At the MACE-MPA-0 (machine-learned potential) level, tetragonal Co2FeScC (P4/mmm, #123) shows a bulk modulus B of 159 GPa. According to Stillinger-Weber (force field), orthorhombic ordered CdSe0.25S0.75 (Amm2, #38) has a bulk modulus B of 59 GPa. According to DFT (PBEsol), rhombohedral WTa3C3 (R3m, #160) has a bulk modulus B of 315 GPa. According to MACE-MPA-0 (machine-learned potential), orthorhombic Ga7BAs4Sb4 (Amm2, #38) has a bulk modulus B of 56 GPa. According to PET-OMat-S (machine-learned potential), cubic In4Ni4Ca3 (I-43m, #217) has a bulk modulus B of 65 GPa. According to r2SCAN meta-GGA, Hf6FeAs2 (P-62m) has a bulk modulus B of 145 GPa. At the r2SCAN meta-GGA level, rhombohedral Al7P4Sb3 (R3, #146) shows a bulk modulus B of 73 GPa. According to DFT (PBEsol), tetragonal AlPdZr2 (P4/mmm, #123) has a bulk modulus B of 126 GPa. According to DFT (PBEsol), orthorhombic CoHf3Ge2 (Pnma, #62) has a bulk modulus B of 146 GPa. According to EAM (force field), monoclinic Al4AgTi3 (P2/m, #10) has a bulk modulus B of 67 GPa. According to r2SCAN meta-GGA, tetragonal SnAl4GeTe2 (I-4, #82) has a bulk modulus B of 51 GPa. According to DFT (PBEsol), rhombohedral IrV3Zr2 (R-3m, #166) has a bulk modulus B of 192 GPa. At the HSE06 hybrid DFT level, rhombohedral VTi7C4 (R3m, #160) shows a bulk modulus B of 160 GPa. According to PET-OMat-S (machine-learned potential), monoclinic PtRu3Zr4Ge4 (Pm, #6) has a bulk modulus B of 164 GPa. According to DFT (PBEsol), Ta2VCr (P4/mmm) has a bulk modulus B of 218 GPa. At the PET-OMat-S (machine-learned potential) level, Mg3Y3PtSi2 (P-62m) shows a bulk modulus B of 77 GPa. According to PET-MAD-S 1.6 (machine-learned potential), tetragonal Rh2Mg2Sr (P4/mbm, #127) has a bulk modulus B of 72 GPa. At the r2SCAN meta-GGA level, W3OsS4 (P-1) shows a bulk modulus B of 154 GPa. At the SevenNet-l3i5 (machine-learned potential) level, cubic Os2Mo2V3Ta (Pn-3m, #224) shows a bulk modulus B of 245 GPa. At the DFT (PBEsol) level, FeNi5Ga2 (I4/mmm) shows a bulk modulus B of 198 GPa. According to SevenNet-0 (machine-learned potential), CaCuBi (Pnma) has a bulk modulus B of 44 GPa. At the PET-OMat-S (machine-learned potential) level, BeCd2SeTe2 (I-4m2) shows a bulk modulus B of 44 GPa. At the DFT (PBEsol) level, Ba4SiCl4 (C2/m) shows a bulk modulus B of 19 GPa. According to PET-OMat-S (machine-learned potential), tetragonal Rh2WMo3Ti6 (I4mm, #107) has a bulk modulus B of 176 GPa.